{"formula": "La2Zn2AsSbO2", "sg": "P4mm, tetragonal", "case": "In(Zn), on 1 of 8 sublattice sites", "xc": "HSE06 hybrid DFT", "remark": "doubtful", "substitutional energy [eV]": 1.45}
{"formula": "tin arsenide", "case": "P(As) in a sheet, on 1 of 18 sublattice sites", "xc": "HSE06 hybrid DFT", "substitutional energy [eV]": 0.20}
{"formula": "Mg3In", "sg": "P63/mmc, hexagonal", "case": "Sn(In), on 1 of 12 sublattice sites", "xc": "r2SCAN meta-GGA", "remark": "doubtful", "substitutional energy [eV]": 0.01}
{"formula": "Ga3AlPAs3", "sg": "Pmm2, orthorhombic", "case": "Hg(Al), on 1 of 4 sublattice sites", "xc": "DFT-LDA", "remark": "doubtful: it includes the strain energy of another functional's geometry", "substitutional energy [eV]": 1.81}
{"formula": "Ca3AuAl3Ge2", "sg": "P31m, trigonal", "case": "Tl(Al), on 1 of 9 sublattice sites", "xc": "PET-MAD-S 1.6 (machine-learned potential)", "substitutional energy [eV]": 0.66}
{"formula": "silver tetrathiophosphate", "sg": "Pmn21, orthorhombic", "case": "Nb(Ag) (site 1 of 2), on 1 of 12 sublattice sites", "xc": "optB86b-vdW", "remark": "doubtful: it includes the strain energy of another functional's geometry", "substitutional energy [eV]": 0.16}
{"formula": "C11b Ti2Pd", "case": "As(Pd), on 1 of 9 sublattice sites", "xc": "r2SCAN+D3(BJ)-ATM", "substitutional energy [eV]": -0.47}
{"formula": "Cs3RbHg2Sn2", "sg": "Pm, monoclinic", "case": "Sr(Rb), on 1 of 4 sublattice sites", "xc": "r2SCAN+D3(BJ)-ATM", "substitutional energy [eV]": 0.06}
{"formula": "Sc3Ni8In", "sg": "R3m, rhombohedral", "case": "Ga(In), on 1 of 4 sublattice sites", "xc": "DFT (PBEsol)", "substitutional energy [eV]": -0.18}
{"formula": "TaW3S4Se4", "sg": "Cm, monoclinic", "case": "Cl(Se) (site 4 of 4), on 1 of 8 sublattice sites", "xc": "HSE06+D3(BJ)", "remark": "doubtful: it includes the strain energy of another functional's geometry", "substitutional energy [eV]": -0.94}
{"formula": "magnesium heptaboride", "sg": "C2/m, monoclinic", "case": "Sb(Mg) (12-fold site), on 1 of 8 sublattice sites", "xc": "r2SCAN meta-GGA", "substitutional energy [eV]": 7.49}
{"formula": "Ti3Cu4Al", "sg": "Pmm2, orthorhombic", "case": "Ni(Cu) (site 3 of 3), on 1 of 16 sublattice sites", "xc": "r2SCAN meta-GGA", "substitutional energy [eV]": -0.36}
{"formula": "RbTlIn2Cl4", "sg": "P2/m", "case": "Cs substituting for Rb, 1 in 4", "xc": "DFT (PBEsol)", "substitutional energy [eV]": 0.01}
{"formula": "Ca4GeP", "sg": "P4/mmm, tetragonal", "case": "Sc(Ca), on 1 of 16 sublattice sites", "xc": "r2SCAN+SOC", "remark": "doubtful: it includes the strain energy of another functional's geometry", "substitutional energy [eV]": 0.61}
{"formula": "TaMoS4", "sg": "R3m, rhombohedral", "case": "Bi(Ta), on 1 of 4 sublattice sites", "xc": "HSE06+D3(BJ)", "substitutional energy [eV]": 5.79}
{"formula": "Rb2GeF6", "sg": "P63mc", "case": "Ba substituting for Rb (site 1 of 2), 1 in 8", "xc": "HSE06 hybrid DFT", "substitutional energy [eV]": -0.25}
{"formula": "La4RuSn", "sg": "C2/c, monoclinic", "case": "Sr(La) (next to 8 La, 2 Ru and 2 Sn), on 1 of 16 sublattice sites", "xc": "DFT (PBEsol)", "remark": "doubtful: the cells may differ in a second way, such as a distortion that only some of them made, so their differences needn't come from the stated change", "substitutional energy [eV]": 0.37}
{"formula": "Ba4O3", "sg": "P-43m, cubic", "case": "Ca(Ba), on 1 of 16 sublattice sites", "xc": "PET-OMat-S (machine-learned potential)", "substitutional energy [eV]": -0.29}
{"formula": "NbIr7", "sg": "Fm-3m, cubic", "case": "Ag(Ir) (next to 12 Ir), on 1 of 28 sublattice sites", "xc": "r2SCAN meta-GGA", "remark": "doubtful", "substitutional energy [eV]": 1.10}
{"formula": "ordered Bi2Se0.5S0.5", "sg": "P-3m1, trigonal", "case": "Te(Se), on 1 of 6 sublattice sites", "xc": "BLYP", "remark": "doubtful: it includes the strain energy of another functional's geometry", "substitutional energy [eV]": 0.31}
{"formula": "SrNi2Si2N", "sg": "I4/mmm, tetragonal", "case": "Ba(Sr), on 1 of 5 sublattice sites", "xc": "r2SCAN meta-GGA", "substitutional energy [eV]": 0.54}
{"formula": "Hf5Zr2C3N4", "sg": "Cm, monoclinic", "case": "S(N) (site 3 of 4), on 1 of 12 sublattice sites", "xc": "HSE06 hybrid DFT", "substitutional energy [eV]": 1.88}
{"formula": "TaW3Se5Te3", "sg": "P3m1, trigonal", "case": "As(Se) (site 1 of 5), on 1 of 15 sublattice sites", "xc": "rVV10", "substitutional energy [eV]": 1.25}
{"formula": "WC-type tantalum mononitride", "case": "vanadium at the tantalum position, on 1 of 18 sublattice sites", "xc": "r2SCAN+SOC", "remark": "doubtful: it includes the strain energy of another functional's geometry", "substitutional energy [eV]": 0.19}